Calculated properties

| Compound | Space group | Case | Theory | Remark | Result |
|---|---|---|---|---|---|
| Sr2TiSnO6 | I4/m | +2.4% biaxial strain in the (001) plane | PBEsol | - | calculated Eg^dir 2.682 eV |
| ZrSiC2 | R3m | - | SevenNet-l3i5 (machine-learned potential) | doubtful: the cell is unstable against strain in DFT | arithmetic mean of the Voigt and Reuss shear moduli 50.92 GPa; VRH-averaged elastic modulus E 137.3 GPa; elastic stiffness coefficient c11 259.9 GPa; elastic stiffness coefficient c12 109.2 GPa; elastic stiffness coefficient c13 87.53 GPa; elastic stiffness coefficient c33 268.8 GPa |